First-principles data

The reaction Si-O + H2O → Si-OH + H-O of one molecule with one Si-O bond in a-Hf$_{2}$Si$_{2}$O$_{5}$N$_{2}$ (one site selected for a low TS, d(Si–O) = 1.64 Å, neighbors: 3 O + 1 N (attacked Si), 1 Si + 2 Hf (leaving O), angles to the bond at O = 90°, 138°) was studied in transition-state theory on r2SCAN+rVV10 (remark: not checked against measurements; a learned potential made the glass; other bonds change too; may be several orders of magnitude too high; the search is unsure in glasses with a metal; includes the molecule's move from another atom, where it may react more easily; the attacked bond doesn't fully break; no tunnelling or back reaction), where its lg k at 25 °C (rate constant k in s⁻¹, reactant molecule already beside the bond) equals 3.0.
Within transition-state theory on r2SCAN+rVV10, the reaction Hf-O + H2O → Hf-OH + H-O of one molecule with one Hf-O bond in a-HfSiO$_{4}$ (reaction at Hf in 6-fold O coordination, cleaving a representative 1.98 Å bond to O that links 1 Si and 1 Hf at an angle of 134°) (remark: not checked against measurements; a learned potential made the glass; other bonds change too; may be several orders of magnitude too high; the search is unsure in glasses with a metal; includes the molecule's move from another atom, where it may react more easily; the attacked bond doesn't fully break; no tunnelling or back reaction) is found to have a lg k at 25 °C (rate constant k in s⁻¹, reactant molecule already beside the bond) of -15.4.